PBE0 gives InGa3P3Sb [P3m1] (at 2 GPa) a computed minimum vertical band gap of 0.989 eV.